With r2SCAN+rVV10, we obtain for Tl2ZnI4 (space group P21) a spontaneous electric polarisation (P_s) of 6.8 μC/cm², a ferroelectric switching barrier (upper bound) of 3.7 meV per atom, a potential-well depth of the polar phase (upper limit) of 3.7 meV per atom, an upper limit of the intrinsic coercive field of 3.5 MV/cm and a nonpolar reference energy per atom above the polar state of 3.7 meV per atom. With r2SCAN+rVV10, we obtain for CsBi2CuS4 (space group Cmc21) a spontaneous electric polarisation (P_s) of 12.7 μC/cm², a ferroelectric switching barrier (upper bound) of 0.2 meV per atom, a potential-well depth of the polar phase (upper limit) of 0.2 meV per atom and a nonpolar reference energy per atom above the polar state of 0.2 meV per atom.